First-principles data

When InCuAgY (F-43m, #216) is calculated with hybrid DFT (HSE06), the calculated band gap is 0.00 eV.

We ran vdW-DF-cx on vanadium replacing titanium (site 2 of 2) in AlTi2N (R3m, #160) (1 in 14) and found that its mean density of states in a window of roughly ±0.4 eV centred on EF is 0.444 states/eV per atom.